Simulation summary

Au1 Co1 Fe1 Pd1 (space group Pmmm) | EAM (force field) | bulk modulus: 175 GPa
diamond-cubic germanium (space group Fd3̄m) | DFT-LDA | bulk modulus: 73 GPa; vs experimental value: bulk modulus 75 GPa (diamond, single crystal, adiabatic)